Calculated properties

diamond cubic Si (space group Fd-3m, no. 227), C–Sn defect pair (C<sub>i</sub>–Sn<sub>Si</sub>), charge -1, spin 1/2, about Cs symmetry, nucleus: Si with 1 C at 1.76 Å and 2 Si at 2.29 Å, with the most spin / r2SCAN on HSE06 geometries (remark: probably depends on the cell's size; the isotropic part lacks core polarization) / isotropic ²⁹Si hyperfine coupling a -161 MHz / axial ²⁹Si hyperfine coupling b (A∥ = a + 2b) -35.1 MHz